First-principles data

orthorhombic Br4CeCs (space group #63)
functional: r2SCAN+U
first-neighbor distance r(Ce–Br): 2.83 Å
first-neighbor distance r(Cs–Br): 3.66 Å

triclinic C7H10OS4Si (space group #2)
functional: r2SCAN+rVV10
E above hull: 269 meV atom⁻¹
cohesive energy: 4.35 eV atom⁻¹
calculated density: 1.62 g cm⁻³